Relaxed structures from a DFT study of a free-standing (001) film of 6 cation layers cut from monoclinic (P21/c) HfO2; 2×1 cell, bare, doped with 2 Al for Hf and 1 O vacancy per 53 Å² cell

They can include metastable forms, forms that only their symmetry keeps from distorting, and reference structures, such as a clean host or a free molecule. Many lattices were held, and may come from another functional. Learned potentials proposed many of the starting structures, and made any amorphous part.

A film (2 Al, 22 Hf and 47 O atoms), relaxed in r2SCAN+rVV10:
71
Lattice="10.1736 0 0 0 5.1829 0 0 0 29.2" pbc="T T F"
O 4.061 1.55 7.014
O 9.148 1.55 7.023
O 1.288 4.201 7.338
O 6.379 4.2 7.339
Hf 2.836 0.277 7.923
Hf 7.923 0.275 7.93
Hf 0.112 2.813 8.161
Hf 5.2 2.809 8.157
O 1.593 1.572 8.687
O 6.682 1.572 8.688
O 3.626 3.915 9.063
O 8.711 3.913 9.073
O 3.97 1.253 9.579
O 9.056 1.252 9.592
O 0.863 3.588 10.065
O 5.948 3.582 10.064
Hf 2.502 2.411 10.483
Hf 7.59 2.412 10.491
Hf 4.754 4.995 10.858
Hf 9.84 4.994 10.87
O 1.272 1.019 11.289
O 6.365 1.01 11.28
O 3.18 3.915 11.799
O 8.266 3.916 11.811
O 3.625 1.38 12.134
O 8.708 1.383 12.161
O 0.441 4.256 12.721
O 5.523 4.264 12.712
Hf 2.093 0.261 13.097
Hf 7.174 0.26 13.098
Hf 4.306 2.843 13.495
Hf 9.394 2.855 13.52
O 0.834 1.638 13.932
O 5.948 1.663 13.906
O 2.751 3.927 14.446
O 7.827 3.951 14.466
O 3.21 1.274 14.707
O 8.296 1.311 14.758
O 5.097 3.596 15.322
O 10.165 3.611 15.355
Hf 1.655 2.412 15.723
Hf 6.739 2.442 15.705
Hf 3.855 4.993 16.131
Hf 8.967 5.057 16.154
O 5.478 1.042 16.571
O 0.418 1.06 16.664
O 2.263 3.985 17.017
O 7.353 4.012 17.06
O 2.824 1.393 17.231
O 7.86 1.436 17.351
Al 1.244 0.009 17.928
O 4.697 4.01 17.983
O 9.838 4.257 17.958
Hf 6.217 0.316 18.349
Al 3.608 2.567 18.341
Hf 8.4 3.022 18.67
O 4.613 1.305 19.219
O 1.631 0.337 19.614
O 2.436 2.944 19.577
O 6.923 1.892 19.715
O 7.609 4.585 19.733
O 9.578 2.193 20.018
Hf 2.9 4.421 20.887
Hf 1.206 1.837 21.046
Hf 8.268 0.846 21.058
Hf 5.144 1.861 21.132
O 4.792 3.758 21.156
O 3.263 1.125 21.64
O 9.988 0.736 22
O 1.663 3.498 22.023
O 6.716 1.233 22.186
